compound; space group; system; theory; remark; result
zinc-blende BP; F-43m; Be on B's site, in the growth that favours it most; r2SCAN with HSE06 band edges; -; formation energy with Fermi level in mid gap 0.82 eV
NiMg3O4; Pm-3m, #221; -; r2SCAN+U; -; "nearest neighbours (Mg–O) 2.10 Å; nearest neighbours (Ni–O) 2.10 Å"
Ba2ZnO3; C2/c; O vacancy, site 4e at 0 0.0 0.25; r2SCAN with HSE06 band edges; further charges may be stable; "transition level above valence band (+2/+1) 2.19 eV; transition level below conduction band (+2/+1) 2.22 eV; transition level above valence band (+1/0) 2.38 eV; transition level below conduction band (+1/0) 2.03 eV"
MgBaSi(001); Pnma, #62; top layer Ba, then Si, from the bulk band edges; HSE06; -; electron affinity 1.6 eV
BiMnO3; C2/c; (001) surface, ending in BiO over O and, on the other side, ending in O over Mn; r²SCAN; -; "mean surface energy 1.15 J/m²; mean tensile surface stress averaged over directions 0.5 N/m"
BiAgSr(0001); P63/mmc, #194; top layer a half-occupied layer of Sr, then AgBi; r2SCAN+rVV10; -; work function 1.8 eV
CuCrO2; R-3m; (01-15) surface, ending in half a plane of Cu over CrO2; r2SCAN+U; -; "empty surface states below conduction bottom 0.88 eV; tensile surface stress averaged over directions 0.5 N/m"
Mg2GeSe4; Pnma; Ge on Mg's site, site 4a at 0 0 0; r2SCAN with HSE06 band edges; further charges may be stable; emission width at 300 K (electron capture at charge +1) 0.32 eV
Ta4CoP; P4/mcc; (100) surface, ending in P over Ta; r²SCAN; -; work function 4.5 eV
Zn2GeAs3(010); Cc, #9; top layer a half-occupied layer of Zn2As2, then ZnGeAs2; r²SCAN; -; work function 4.4 eV
Al3Sr3Ge2SbO14; P321, #150; La_Sr; r2SCAN with HSE06 band edges; -; "unpaired electrons (charge +1) 0.00; unpaired electrons (charge 0) 1; unpaired electrons (charge -1) 0.00"
magnetoplumbite-type Al12SrO19; -; Vac_O^0, 4e (0, 0, 0.15), O-rich environment; r²SCAN; -; formation energy 7.0 eV